Simulation summary

Q: What does r2SCAN give for a Ga atom (bonded to 4 O; 2.60 Å from the defect) at an O vacancy holding one H (charge -1; as H on metal; the missing O was bonded to 3 Ga; nearest metals Ga at 1.5 Å, Ga at 1.7 Å, Ga at 2.1 Å, Zn at 3.6 Å and Ga at 3.6 Å) in amorphous Ga-Zn-O with Ga:Zn = 2:1 (remark: not checked against measurements; a learned potential made the glass; metals trap two of the electrons; without the cell's charged background, about 0.2 eV higher per unit of positive charge; with the core hole its sign may differ)?
A: The Ga 1s binding energy shift in the initial-state approximation, relative to the Ga mean in the pristine film is -0.18 eV and the change in the atom's initial-state Ga 1s binding energy on introducing the defect is -0.07 eV.

Task: estimate the r2SCAN result for a Ga atom (bonded to 4 O; 3.94 Å from the defect) at an O vacancy (charge +2; the missing O was bonded to 3 Ga; nearest metals Ga at 1.6 Å, Ga at 2.2 Å, Ga at 2.6 Å, Ga at 3.3 Å and Ga at 3.4 Å) in amorphous Ga-Zn-O with Ga:Zn = 5:1 (remark: not checked against measurements; a learned potential made the glass; includes a lasting rearrangement of the glass; without the cell's charged background, about 0.2 eV higher per unit of positive charge; with the core hole its sign may differ).
Answer: Ga 1s binding energy shift in the initial-state approximation, relative to the Ga mean in the pristine film -0.07 eV and change in the atom's initial-state Ga 1s binding energy on introducing the defect -0.31 eV

Task: estimate the r2SCAN result for a Ga atom (bonded to 4 O; to 5 O without the defect; 2.64 Å from the defect) at an O vacancy with two H 4.0 and 5.8 Å away (charge +2; as one H on metal and a hydroxyl; the missing O was bonded to 3 Ga; the metals nearest to the vacant site are Ga at 2.1 Å, Ga at 2.2 Å, Ga at 2.6 Å, Ga at 2.8 Å and Ga at 3.0 Å) in amorphous In-Ga-O with In:Ga = 1:5 (remark: not checked against measurements; a learned potential made the glass; includes a lasting rearrangement of the glass; without the cell's charged background, about 0.2 eV higher per unit of positive charge; with the core hole its sign may differ).
Answer: Ga 1s binding energy shift in the initial-state approximation, relative to the Ga mean in the pristine film 0.23 eV and change in the atom's initial-state Ga 1s binding energy on introducing the defect 0.13 eV